Calculated properties

| formula | space group | method | remark | result |
|---|---|---|---|---|
| TiTa2V2O10 | P-421m | HSE | the magnetic order is undecided | maximum local magnetic moment 1.54 μ_B; magnetization 0.00 T; energy change from FM to the most stable non-FM ordering -2 meV per magnetic atom |
| TiBrCl | R3m | r²SCAN+rVV10 | the magnetic order is undecided | maximum local magnetic moment 1.44 μ_B; magnetization 0.00 T |
| LiCr4N5 | R-3m | r²SCAN | - | maximum local magnetic moment 2.27 μ_B; magnetization 0.00 T; magnitude of the spin polarization at the Fermi level 0.00 %; energy change from FM to the most stable non-FM ordering -68 meV per magnetic atom |
| KBa2MgMn4As5 | P4mm | r²SCAN+rVV10 | - | maximum local magnetic moment 3.97 μ_B; magnetization 0.00 T; energy change from FM to the most stable non-FM ordering -427 meV per magnetic atom |
| MnFeCo2 | Fm-3m | r²SCAN | - | maximum local magnetic moment 3.14 μ_B; magnetization 2.31 T; magnitude of the spin polarization at the Fermi level 29 %; energy change from FM to the most stable non-FM ordering 259 meV per magnetic atom |
| SrFe2O4 | I422 | r²SCAN+U | - | maximum local magnetic moment 3.67 μ_B; magnetization 0.00 T; energy change from FM to the most stable non-FM ordering -171 meV per magnetic atom |
| TaCo5 | Pmmn | r²SCAN | the magnetic order is undecided | maximum local magnetic moment 1.81 μ_B; magnetization 1.13 T; magnitude of the spin polarization at the Fermi level 40 %; energy change from FM to the most stable non-FM ordering 2 meV per magnetic atom |
| Cu6PtO8 | C2/m | HSE | - | maximum local magnetic moment 0.71 μ_B; magnetization 0.00 T |